| Crystal | Symmetry | Functional | Volume per atom [Å3/atom] |
|---|---|---|---|
| PbSrNb2O6 | P4/mmm | r²SCAN | 13.3 |